Computed values

Compound	Functional	Remark	Energy of formation when neutral, tungsten-rich, taking nitrogen from N2 gas [eV]	Energy of formation when neutral, sulfur-rich, taking nitrogen from N2 gas [eV]
N_S–V_S complex with both defects in the same S plane of free-standing monolayer 2H-WS2	rev-vdW-DF2	a lower bound, as the guest's own compounds aren't counted; not checked against measurements	2.02	4.51